Simulation summary

BaS (space group Fm-3m), keeping the PbS lattice by GGA-PBE => G_VRH 30.21 GPa, modulus of elasticity (Hill average) 81.98 GPa, stiffness matrix element C11 220.9 GPa, stiffness matrix element C12 32.81 GPa, stiffness matrix element C44 10.60 GPa